Calculated properties

Calculations on Li2CoSiO4 in Pmn21 with PBE yield an atomic volume of 10.4 Å3/atom.